Calculated properties

[DFT (r2SCAN)] ZrTiMnRu (F4̄3m) (remark: doubtful): calculated band gap Eg = 0.0 eV
[DFT-LDA] ZrI₂Cl (Amm2), neutral iodine vacancy (site 3 of 3), relative to the pure elements, supercell of 32 atoms (remark: doubtful: it includes the strain energy of another functional's geometry): energy of formation = 3.6 eV